Formula; Case; Functional; Remark; CQ(⁷³Ge) [MHz]; net unpaired spin inside the atomic Voronoi polyhedron [electrons]
hexagonal La₂O₃; germanium–silicon defect pair (Ge_La–Si_La), charge -1, spin 1/2, about C1 symmetry, nucleus: Ge with 2 O at 1.91 to 1.95 Å, part of the defect and with the most spin; r2SCAN on HSE06 geometries; this charge is never the stable one; -49.3; 0.503
argutite (GeO₂); germanium-site nickel (Ni_Ge), charge -2, spin 1, about D2h symmetry, nucleus: Ge with 6 O at 1.80 to 1.93 Å, 3.43 Å from the atom with the most spin, mean of 4 alike; DD-PBE0 on HSE06 geometries; -; 34.2; 0.002